crystal; symmetry; case; theory; remark; surface energy σ [J/m2]
Sr7LaPt2; Cmmm; (110) surface; DFT (r2SCAN); -; 0.37
ScAgSn; F-43m; (331) surface; DFT (r2SCAN); -; 1.36
Si₃C₂S₂; P4̄m2, tetragonal; (101) slab; r2SCAN+D4; may be polar; 1.87
Cr4CN3; P-6m2; (10-10) surface; DFT (r2SCAN); -; 2.44
A15 Ta₃Ge; -; (210) slab; DFT (r2SCAN); -; 2.30
monoclinic ruthenium tetraphosphide; -; (100) slab; DFT (r2SCAN); may be polar; 1.37
WErB₄; P6/mmm, hexagonal; (0001) slab; DFT (r2SCAN); -; 2.56
TlAgTe; Pnma; (211) surface; r2SCAN+rVV10; -; 0.45
SiNOF₅; P1, triclinic; (101) slab; r2SCAN+rVV10; -; 0.20
InGaS2; R3m; (01-18) surface; r2SCAN+rVV10; may be polar; 0.59
Sn₂₃O₄₄; P2/m, monoclinic; (100) slab; DFT (r2SCAN); -; 0.62
ordered Hf₀.₅Zr₀.₅Al₃; P4/mmm, tetragonal; (101) slab; DFT-PBEsol; -; 1.81
Nb₁₃Ge₃; Fm3̄, cubic; (312) slab; DFT (r2SCAN); -; 2.36
PtRh; R3̄m, rhombohedral; (011̄5) slab; DFT (r2SCAN); -; 2.22
PrCr2Si2C; P4/mmm; (113) surface; DFT-PBEsol; -; 1.92
Zn₂AgTlAs₂Se₆; I222, orthorhombic; (110) slab; DFT (r2SCAN); may be polar; 0.42
Bi₂AlGa₂InSb₂; Fmm2, orthorhombic; (100) slab; DFT (r2SCAN); -; 0.47
Zn3TiGe2N6; Pna21; (010) surface; DFT (r2SCAN); -; 1.81
CuNiCaP₂; P4/nmm, tetragonal; (103) slab, NSP calculation; DFT (r2SCAN); -; 0.80
Po₅Te₄I; C2/m, monoclinic; (201) slab; r2SCAN+rVV10; -; 0.27
Rh₂BaGe₂; I4/mmm, tetragonal; (001) slab; DFT-PBEsol; -; 0.83
ZrBiYO₄Cl₂; I4mm, tetragonal; (110) slab; r2SCAN+rVV10; -; 1.10
Sn₃La₄GeO₁₄; R3̄m, rhombohedral; (0001) slab; DFT (r2SCAN); -; 1.29
Hg₅Ba; P6/mmm, hexagonal; (112̄0) slab; DFT (r2SCAN); -; 0.37
WBO₄; Amm2, orthorhombic; (011) slab; DFT (r2SCAN); -; 0.34
bismuth pyrotitanate (Bi₂Ti₂O₇); P3₂, trigonal; (011̄4) slab; DFT (r2SCAN); -; 0.72
Al₃Cs₃OSe₄S; P1̄, triclinic; (110) slab; DFT (r2SCAN); -; 0.14
Cu₃Ge₂Si₃P₆; I4̄3m, cubic; (100) slab; DFT (r2SCAN); -; 1.13
AlCo₆Ge; P4/mmm, tetragonal; (001) slab; DFT (r2SCAN); -; 2.26
CuAu-ordered GaAlN2; P-4m2; (100) surface; DFT (r2SCAN); -; 2.28
NiSmH₃; Cmcm, orthorhombic; (111) slab; DFT (r2SCAN); -; 1.01
W₄Ta₅B₂; Pmmn, orthorhombic; (110) slab; DFT (r2SCAN); -; 3.22